orthorhombic InAl2YN4 [Pmmm] | PET-OMAD-S (machine-learned potential) (remark: doubtful: the cell and its end members may not have kept one structure) | energy of mixing ΔE_mix (reference states: Y3InN4 and Al3InN4, both in space group Pmmm) 240.9 meV atom⁻¹